Within HSE (32% exact exchange) with Kumagai-Oba charge correction, germanium in Al38Ga10N48 is found to have a (+/−) depth of 0.568 eV, a correlation energy U of -0.717 eV and an optical ionisation energy of 2.44 eV.